First-principles data

At the HSE level, LiLa2TaO6 in P21/c shows a computed band gap of 5.6 eV.
At the r²SCAN level, HgCd4 in I4/mmm shows a volume of 22 Å³/atom.